Formula & Symmetry & System & Theory & Remark & Result \\
\hline
Ta2HgBr6 & C2/m, no. 12 & - & SOGGA & doubtful: it includes the strain energy of another functional's geometry & heat of formation -0.81 eV atom⁻¹ \\
FeCo5Li2 & I4/mmm, no. 139 & - & MACE-MPA-0 (machine-learned potential) & - & heat of formation 0.18 eV atom⁻¹ \\
Ti2VTe4 & P-1, no. 2 & +2.4% biaxial (001) strain at constant perpendicular cell length & r²SCAN & - & N(E) within ~0.4 eV of EF 0.430 states/eV per atom; degree of spin polarisation around EF 79.90 %; largest single-site spin moment (m_max) 2.589 μB \\
FeZn2Al6 & P-62m & +0.5% biaxial strain in the (0001) plane & PBEsol & - & mean atomic volume 14.8 Å³/atom \\